Simulation summary

Crystal  Symmetry  Case  Method  Result
InAgO  Cmme  at 9 GPa  WC  volume 15.9 A^3/atom
AsNbPTa  #44  -  SevenNet-0 (machine-learned potential)  volume 17.1 A^3/atom
GeSi₂  #44  -  HSE06@PBE  calculated minimum direct band gap 1.614 eV
O₅VW  #107  -  PW91  DOS near EF (about ±0.2 eV) 0.315 states/eV per atom